With DFT-r2SCAN, we obtain for the carbon-gallium pair (CGe–GaGe) in α-Ge (at the measured lattice, charge -1, atom: Ge with 1 C at 2.07 Å and 3 Ge at 2.49 to 2.51 Å, 2.1 Å from the defect) a Bader charge of Ge (ground state) of 0.35 e and a change in the Bader charge of Ge (from the perfect crystal) of 0.35 e.